First-principles data

iron vanadium oxide FeV2O6 (space group C2/c, No. 15)
functional: r2SCAN+U
remark: the magnetic order is undecided
net spin moment: 0.44 μB per atom

ZrGeO4 (space group I41/a), temperature: 300
functional: r2SCAN meta-GGA
LTC in the direction of easiest heat flow at room temperature from the phonon Boltzmann equation at the r2SCAN level: 15.21 W/mK
average LTC at room temperature excluding isotope scattering, from r2SCAN Boltzmann transport calculations: 13.64 W/mK
r2SCAN BTE 4ph share of heat-carrying phonon scattering at room temperature: 1.9 %
phonon MFP at 50% of cumulative κL at room temperature from the Boltzmann transport equation with r2SCAN: 34.6 nm
r2SCAN-BTE κl ∥ a at room temperature: 15.21 W/mK
component of the lattice thermal conductivity tensor along b at room temperature (DFT-r2SCAN, BTE): 15.21 W/mK